DFT results

boron phosphide (BP) [P-6m2] was studied in optB88-vdW, where its energy relative to the P63/mmc structure equals 3.33 meV/atom.
skutterudite LaRu4P12 (-0.8% biaxial strain in the (111) plane) was studied in PET-OMAD-S (machine-learned potential), where its volume equals 15 Å³/atom.